r²SCAN gives a Zn atom (bonded to 4 O; 2.57 Å from the defect) at interstitial H (charge +1; as a hydroxyl; nearest metals Zn at 2.5 Å, In at 2.6 Å, Zn at 2.6 Å, In at 2.8 Å and In at 3.0 Å) in amorphous InGaZnO4 of low density (4.75 g/cm³) (remark: not checked against measurements; a learned potential made the glass; without the cell's charged background, about 0.2 eV higher per unit of positive charge; with the core hole its sign may differ) a Zn 1s binding energy shift in the initial-state approximation, relative to the Zn mean in the pristine film of 0.53 eV and an initial-state Zn 1s core-level binding energy shift relative to the same atom in the defect-free structure of 0.36 eV.